Calculated properties

Q: What does DFT-r2SCAN give for CuAl2-type RhZr₂ (101) (4.2-Å-thick slab)?
A: The density of states within about 0.2 eV of the Fermi energy is 1.140 states/eV per atom.